Computed values

formula	symmetry	system	functional	ε∞ (AMSET input)
ordered InSb0.5P0.5	No. 122	temperature: 300, bands: hse06, carriers: electrons, doping: 19	perturbation theory (r²SCAN)	12.7